When an O atom (bonded to 2 In and 2 Zn at 2.01 to 2.20 Å) in low-density a-InGaZnO4 (ρ = 5.24 g/cm³) (pristine structure from quench run 4) is calculated with HSE06 on r2SCAN geometries (remark: such values missed their lab check; a learned potential made the glass), the nuclear quadrupole coupling constant C_Q of ¹⁷O is 3.15 MHz.